{"formula": "Ho2CoGe2", "sg": "No. 12", "xc": "r2SCAN", "net magnetisation without the 4f contribution [μB per formula unit]": 0.00}
{"formula": "Sm2RuGe2", "sg": "No. 12", "xc": "r2SCAN", "net magnetisation without the 4f contribution [μB per formula unit]": 0.29, "magnetic polarization J with 4f moments omitted [T]": 0.031, "percentage spin polarisation at EF without 4f moments": 38}
{"formula": "DyCo2In", "sg": "No. 51", "xc": "r2SCAN", "net magnetisation without the 4f contribution [μB per formula unit]": 0.00}
{"formula": "TbCrO4", "sg": "No. 98", "xc": "r2SCAN+U", "net magnetisation without the 4f contribution [μB per formula unit]": 1, "magnetic polarization J with 4f moments omitted [T]": 0.15}
{"formula": "TbCo4B4", "sg": "P42/nmc", "xc": "r2SCAN", "net magnetisation without the 4f contribution [μB per formula unit]": 0.00}
{"formula": "TbCoGe", "sg": "Pnma", "xc": "r2SCAN", "net magnetisation without the 4f contribution [μB per formula unit]": 0.00}
{"formula": "PrMnSi2", "sg": "No. 63", "xc": "r2SCAN", "net magnetisation without the 4f contribution [μB per formula unit]": 0.00}
{"formula": "Sr2TbCu2GaO7", "sg": "Ima2", "xc": "r2SCAN+U", "net magnetisation without the 4f contribution [μB per formula unit]": 0.00}
{"formula": "Dy3ReO7", "sg": "C2221", "xc": "r2SCAN", "net magnetisation without the 4f contribution [μB per formula unit]": 0.00}
{"formula": "DyMnO3", "sg": "No. 62", "xc": "r2SCAN+U", "net magnetisation without the 4f contribution [μB per formula unit]": 4, "magnetic polarization J with 4f moments omitted [T]": 0.82}
{"formula": "Tb2Rh3Ge5", "sg": "Ibam", "xc": "r2SCAN", "net magnetisation without the 4f contribution [μB per formula unit]": 0.10, "magnetic polarization J with 4f moments omitted [T]": 0.007, "percentage spin polarisation at EF without 4f moments": 8}
{"formula": "Pr2NpO6", "sg": "No. 58", "xc": "r2SCAN", "net magnetisation without the 4f contribution [μB per formula unit]": 1, "magnetic polarization J with 4f moments omitted [T]": 0.071}
{"formula": "BaNd2CoS5", "sg": "No. 140", "xc": "r2SCAN", "net magnetisation without the 4f contribution [μB per formula unit]": 0.00}
{"formula": "Dy2Co(SO4)2(TeO3)2", "sg": "No. 2", "xc": "r2SCAN+U", "net magnetisation without the 4f contribution [μB per formula unit]": 3, "magnetic polarization J with 4f moments omitted [T]": 0.12}
{"formula": "Pr2Mn3Cu9P7", "sg": "No. 174", "xc": "r2SCAN", "net magnetisation without the 4f contribution [μB per formula unit]": 4.8, "magnetic polarization J with 4f moments omitted [T]": 0.18, "percentage spin polarisation at EF without 4f moments": 2}
{"formula": "K2Er2NpSe6", "sg": "No. 12", "xc": "r2SCAN+rVV10", "net magnetisation without the 4f contribution [μB per formula unit]": 0.00}
{"formula": "K2Tb2US6", "sg": "No. 12", "xc": "r2SCAN+rVV10", "net magnetisation without the 4f contribution [μB per formula unit]": 0.00}
{"formula": "TbCu(SO4)(OH)3", "sg": "No. 62", "xc": "r2SCAN", "net magnetisation without the 4f contribution [μB per formula unit]": 1, "magnetic polarization J with 4f moments omitted [T]": 0.085}
{"formula": "NdTiGe", "sg": "No. 129", "xc": "r2SCAN", "net magnetisation without the 4f contribution [μB per formula unit]": 1.64, "magnetic polarization J with 4f moments omitted [T]": 0.28, "percentage spin polarisation at EF without 4f moments": -21}
{"formula": "KTmMnTe3", "sg": "No. 63", "xc": "r2SCAN+rVV10", "net magnetisation without the 4f contribution [μB per formula unit]": 0.00}
{"formula": "Tb3Mn3Ga2Si", "sg": "No. 189", "xc": "r2SCAN", "net magnetisation without the 4f contribution [μB per formula unit]": 0.00}
{"formula": "Pr4CuO7", "sg": "No. 12", "xc": "r2SCAN", "net magnetisation without the 4f contribution [μB per formula unit]": 0.00}
{"formula": "CsSmMnBr6", "sg": "P312", "xc": "r2SCAN+U+rVV10", "net magnetisation without the 4f contribution [μB per formula unit]": 5, "magnetic polarization J with 4f moments omitted [T]": 0.17}
{"formula": "Ba4Nd2Cu2O9", "sg": "No. 118", "xc": "r2SCAN+U", "net magnetisation without the 4f contribution [μB per formula unit]": 0.00}
{"formula": "Rb2Pr2PaSe6", "sg": "C2/m", "xc": "r2SCAN+rVV10", "net magnetisation without the 4f contribution [μB per formula unit]": 1, "magnetic polarization J with 4f moments omitted [T]": 0.030}
{"formula": "Sm4Mg3Co2", "sg": "P2/m", "xc": "r2SCAN", "net magnetisation without the 4f contribution [μB per formula unit]": 0.00}
{"formula": "Ra2HoCu2CoO7", "sg": "No. 47", "xc": "r2SCAN+U", "net magnetisation without the 4f contribution [μB per formula unit]": 0.00}
{"formula": "Pr2Fe12P7", "sg": "No. 143", "xc": "r2SCAN", "net magnetisation without the 4f contribution [μB per formula unit]": 0.00}
{"formula": "Tm6PuO12", "sg": "No. 148", "xc": "r2SCAN", "net magnetisation without the 4f contribution [μB per formula unit]": 2, "magnetic polarization J with 4f moments omitted [T]": 0.093}
{"formula": "Tm5V2O12", "sg": "No. 12", "xc": "r2SCAN+U", "net magnetisation without the 4f contribution [μB per formula unit]": 0.00}
{"formula": "TmMn6Ge6", "sg": "No. 191", "xc": "r2SCAN", "net magnetisation without the 4f contribution [μB per formula unit]": 0.00}
{"formula": "orthorhombic ErCrO3", "xc": "r2SCAN+U", "net magnetisation without the 4f contribution [μB per formula unit]": 0.00}